Calculated properties

optB88-vdW//rev-vdW-DF2 gives the reaction MoO2Cl2* + BH2* → MoO2Cl* + BH2Cl* on Mo(110) (remark: this method puts whole depositions too far uphill) a surface reaction energy ΔE, each adsorbate in its own cell of 0.51 eV.
optB88-vdW//rev-vdW-DF2 gives the reaction H2O* + O* → 2 OH* on Ru(0001) precovered with 9.8 CO per nm² (1.02 nm² cell) (remark: not checked against measurements) a surface reaction energy ΔE, each adsorbate in its own cell of 0.11 eV.
optB88-vdW//r²SCAN+rVV10 predicts that the reaction Mo(CO)6 → Mo(CO)5* + CO at a full inhibitor layer of 2,2,6,6-tetramethyl-3,5-heptanedione (enol) (bound by Hthd + OH* → C11H19O2* + H2O; 1.4 per nm²) on amorphous SiO2 with 4.1 OH per nm² (1.45 nm² cell) (remark: not checked against measurements; one patch of a glass that a learned potential made; the reference layer relaxed to a lower form; the separated products may be too high; the slab has a lower form) has an E(separated products) − E(separated reactants) of 0.77 eV.
optB88-vdW//rev-vdW-DF2 gives the reaction CH2CNH* → CH2CN* + H* on Ni/Si-terminated NiSi(111) (remark: not checked against measurements) a surface reaction energy ΔE, each adsorbate in its own cell of -0.27 eV.
RPBE//r²SCAN+rVV10 gives the reaction Hf(NMe2)4 → C8H23HfN4* + H* (by C-H scission; Hf(NMe2)4 = tetrakis(dimethylamido)hafnium) on pristine W(110) (1.13 nm² cell) (remark: not checked against measurements) an energy change of reaction from isolated reactants to adsorbed products of -0.83 eV.
rev-vdW-DF2 gives Ta(CH3)(NH)Cl2* dissociation to Ta(CH3)NCl2* + H* over ε-TaN(10-11) with N termination (remark: this method puts whole depositions too far uphill) a surface reaction energy ΔE, each adsorbate in its own cell of -0.73 eV.
RPBE//r²SCAN+rVV10 gives the etch step *TiF + *O + HF(g) + HF(g) → *TiF-F + *O-H + HF(g) (HF splitting its H-F bond over TiF and O, with a second HF as the proton's relay) on rutile-type TiO2(110) fluorinated to 5.2 terminal F and 5.2 bridging F per square nanometer (1.15 nm² cell) (remark: not checked against measurements; other bonds change too; sensitive to the slab's thickness; the surface is metastable, as it has a lower form) an energy of the separated products relative to the separated reactants, at the most favourable site found of 0.00 eV.
rev-vdW-DF2 predicts that HCl* dissociation to Cl* and H* on the Al/Co-terminated CoAl(110) surface (remark: not checked against measurements) has a surface reaction energy ΔE, each adsorbate in its own cell of -2.02 eV.
rev-vdW-DF2 gives the Cl-elimination step SiCl3N(C(CH3)(NCH3))(CH3)(ad) → SiCl2N(C(CH3)(NCH3))(CH3)(ad) + Cl(ad) on the Ni termination of δ-Ni2Si(100) (axis convention b < a < c) (remark: not checked against measurements; a lower, chelated state may have been missed) a surface reaction energy ΔE, each adsorbate in its own cell of -1.43 eV.
optB88-vdW//r²SCAN+rVV10 predicts that the reaction N-H* + BuCCH → N-(BuCCH·H)* (BuCCH = 1-hexyne) on NH2/NH-terminated amorphous Si3N4 (4.3 NH2/nm², 4.3 NH/nm²) (1.16 nm² cell) (remark: not checked against measurements; its edge-sharing tetrahedra may be unusually reactive; one patch of a glass that a learned potential made; the slab has a lower form) has an energy change of reaction from isolated reactants to adsorbed products of -1.88 eV.
r²SCAN+rVV10//rev-vdW-DF2 gives MoOBr4(ads) → MoOBr3(ads) + Br(ads) on tetragonal MoSi2(110) (Mo/Si termination) (remark: this method puts whole depositions too far uphill) a surface reaction energy ΔE, each adsorbate in its own cell of -0.71 eV.
HSE06-D3(BJ)//r²SCAN+rVV10 gives the reaction SiH2* → Si* + H2(g) (elimination from an adsorbed fragment; the group's H leaves with one of its own H atoms) bridging neighbouring atoms of two dimers in one row (Ge and Ge) on otherwise H-covered Si(001)-2×1, with its top layer of Ge (2.36 nm² cell) (remark: not checked against measurements) a reaction energy including product desorption of 1.24 eV, a ΔE(ads. products), pre-desorption reaction energy of 1.21 eV and an energy cost of desorbing the gaseous product from the surface of 0.04 eV.
ωB97M-V//r²SCAN+rVV10 predicts that the reaction C8H17S* + H* → OctSH at a full inhibitor layer of 1-octanethiol (bound by OctSH + OH* → C8H17S* + H2O; 4.5 per nm²) on amorphous Al2O3 with 7.2 OH per nm² (1.11 nm² cell) (remark: r2SCAN+rVV10 missed its lab check on layers' densities and losses; one patch of a glass that a learned potential made; the slab has a lower form) has an energy of reaction to the adsorbed products of 0.68 eV, a reaction energy including product desorption of 2.00 eV and a reaction energy for desorption of the gaseous product of 1.31 eV.
r²SCAN+rVV10//rev-vdW-DF2 predicts that the bond scission of adsorbed COH that gives CO* and H* on iridium (111) (remark: not checked against measurements) has a surface reaction energy ΔE, each adsorbate in its own cell of -0.79 eV.
r²SCAN+rVV10//rev-vdW-DF2 predicts that dissociation of adsorbed SiClI3 into SiI3* and Cl* on Si-terminated NiSi2(111) (remark: not checked against measurements) has a surface reaction energy ΔE, each adsorbate in its own cell of -1.34 eV.
rev-vdW-DF2//r²SCAN+rVV10 gives the reaction butanal → C4H7O* + H* (by C-H scission) on amorphous MoO3 with 4.1 OH per nm² (a model of molybdenum's native oxide) (1.46 nm² cell) (remark: not checked against measurements; one patch of a glass that a learned potential made) an energy change of reaction from isolated reactants to adsorbed products of -0.32 eV.
rev-vdW-DF2 gives the reaction TiBr4* → TiBr3* + Br* on Si-terminated C54-TiSi2(111) (remark: this method puts whole depositions too far uphill) a surface reaction energy ΔE, each adsorbate in its own cell of -0.23 eV.
optB88-vdW//rev-vdW-DF2 gives the reaction Al(N(CH3)2)2(CH3)* → Al(N(CH3)2)2* + CH3* on Al-terminated Al3Ti(110) (remark: this method puts whole depositions too far uphill) a surface reaction energy ΔE, each adsorbate in its own cell of 0.36 eV.
RPBE//r²SCAN+rVV10 gives the etch step *AlCl + *Cl → AlCl2(g) (the Al is an adatom, and takes Cl from the terrace) on RuAl(110), terrace coverage 6.0 Cl/nm² (1.00 nm² cell) (remark: not checked against measurements; its electronic state is in doubt; r2SCAN+rVV10's magnetism here may be an artefact; the open-shell product is less sure) a net reaction energy after product desorption of 2.51 eV and a desorption energy of the gaseous reaction product of 2.53 eV.
r²SCAN+rVV10//rev-vdW-DF2 predicts that the dissociation step Mo(OH)Cl2(ad) → MoCl2(ad) + OH(ad) on β-Mo2N(001) with mixed Mo/N termination (remark: this method puts whole depositions too far uphill) has a surface reaction energy ΔE, each adsorbate in its own cell of 0.29 eV.
RPBE//rev-vdW-DF2 predicts that the reaction of adsorbed NbF5 with adsorbed H to form adsorbed NbF4 and adsorbed HF on the Si-terminated (10-12) facet of NbSi2 (remark: this method puts whole depositions too far uphill) has a surface reaction energy ΔE, each adsorbate in its own cell of 0.07 eV.
r²SCAN+rVV10//rev-vdW-DF2 predicts that the reaction Ru(chd)(CO)* → Ru(CO)* + chd* on Ru/Si-terminated CsCl-type RuSi(110) (chd: 1,3-cyclohexadiene) (remark: this method puts whole depositions too far uphill) has a surface reaction energy ΔE, each adsorbate in its own cell of 0.99 eV.
optB88-vdW//rev-vdW-DF2 gives dissociation of adsorbed CH2C into CHC* and H* on Si-terminated Mo3Si(110) (remark: not checked against measurements) a surface reaction energy ΔE, each adsorbate in its own cell of 0.68 eV.
HSE06-D3(BJ)//r²SCAN+rVV10 with a ωB97M-V cluster correction predicts that the etch step (*Si)(*SiH)SiF2 + F(g) → (*SiH)SiF3 + *Si• (F• breaking the Si-Si back bond; once the site has reacted with 1 HF) on Si(110) with one H bonded to every outermost Si atom (1.25 nm² cell) (remark: not checked against measurements) has an E(product) − E(separated reactants) of -4.51 eV.
r²SCAN+rVV10//rev-vdW-DF2 gives dissociation of adsorbed CH3CH into CH2CH* and H* on Si-terminated Mo5Si3(110) (remark: not checked against measurements) a surface reaction energy ΔE, each adsorbate in its own cell of -0.03 eV.
rev-vdW-DF2//r²SCAN+rVV10 predicts that the reaction H(g) + H* → H2(g) (abstraction by a radical) at a surface Si atom at a step's edge on step-and-terrace 4H-SiC(000-1) surface, H-covered, with a step height of one bilayer (2.62 nm² cell) (remark: not checked against measurements) has an E(separated products) − E(separated reactants) of -0.89 eV.
RPBE//rev-vdW-DF2 predicts that adsorbed Al(C2H5)3Cl + adsorbed Cu → adsorbed Al(C2H5)2Cl + adsorbed Cu(C2H5) on Al-terminated θ-CuAl2(001) (remark: this method puts whole depositions too far uphill; the surface itself rearranges) has a surface reaction energy ΔE, each adsorbate in its own cell of -0.49 eV.
r²SCAN on r²SCAN+rVV10 geometries gives the reaction Si-H + HCl → Si-Cl + H2 of one molecule with one Si-H bond in amorphous hydrogenated silicon carbonitride (a-SiCN:H) containing 39 at.% hydrogen (Si36N22C28H54 model) (at one 1.49 Å bond picked as typical, with the attacked Si bonded to 2 H and 2 C, and the leaving H to 1 Si) (remark: the same calculation in r2SCAN+rVV10 missed its lab check on reaction energies; the glass is a bond-switching model) a reaction energy ΔE (from the isolated molecule and bare glass, byproduct released as gas, negative if favorable) of -0.78 eV.
optB88-vdW//rev-vdW-DF2 gives the surface step SiI3OC(CH3)(CHC(CH3)(O))* → acac* + SiI3* on the Co/Si-terminated CoSi(100) surface (acac: acetylacetonate) (remark: not checked against measurements; a lower, chelated state may have been missed) a surface reaction energy ΔE, each adsorbate in its own cell of -1.11 eV.
optB88-vdW//rev-vdW-DF2 predicts that dissociation of adsorbed CH2C(CH)N into CHC(CH)N* and H* on Si-terminated CoSi2(111) (remark: not checked against measurements) has a surface reaction energy ΔE, each adsorbate in its own cell of 0.64 eV.
RPBE//rev-vdW-DF2 gives Al(CH3CH(CH2)CH3)2I* → Al(CH3CH(CH2)CH3)I* + CH3CH(CH2)CH3* on the Al-terminated γ-TiAl(110) surface (remark: this method puts whole depositions too far uphill) a surface reaction energy ΔE, each adsorbate in its own cell of -0.46 eV.
optB88-vdW//rev-vdW-DF2 predicts that SiF3I_ad → SiF2I_ad + F_ad on PtSi (011) (Si-terminated, axes b < a < c) (remark: not checked against measurements) has a surface reaction energy ΔE, each adsorbate in its own cell of -1.15 eV.